Calculated properties

PBE run on orthorhombic BaSi₂, Ga dopant on a Si site (site 1 of 3), 1 in 16 finished: lattice constant a = 9.036 Å, lattice constant b = 6.798 Å, lattice constant c = 11.56 Å, mean distance from the doped site to its 3 nearest neighbours = 2.606 Å, change in volume per atom = 0.136 %
PBEsol run on cubic CuFe₂O₄ in Fd3̄m, No. 227 finished: lattice constant a = 8.054 Å, density = 6.082 g/cm³, mean distance to the nearest neighbour = 1.914 Å, mean distance from Cu to its 4 nearest neighbours = 1.934 Å [observed: a = 8.37 Å (spinel, quenched), density 5.42 g/cm³ (spinel, quenched)]
vdW-DF-cx run on tetragonal AuBr in P4₂/ncm, No. 138 finished: hole mass (harmonic mean over directions) = 0.688 m_e
LDA run on (101̄0) trigonal HfZr₂N₃ surface in P3̄m1, No. 164, 11.0 Å film finished: surface energy = 3.05 J/m²
MS2 run on In2AlN2As in Cm finished: calculated band gap = 0.00 eV
PBEsol run on orthorhombic TiNbSi₄ in Amm2, No. 38, neutral vacancy on the Si sublattice (site 2 of 4), 30-atom cell finished: density of states within about 0.4 eV of the Fermi level = 0.323 states/eV per atom
PET-OMAD-S+D3(BJ) (machine-learned potential) run on zinc-blende InSb in F-43m finished: formation energy = 0.01 eV per atom [observed: formation enthalpy -30.5 kJ/mol (zincblende, 300 K)]
WC run on (112̄0) hexagonal SrAu₂ surface in P6/mmm, No. 191, 4.8 Å film finished: density of states within about 0.2 eV of the Fermi level = 0.243 states/eV per atom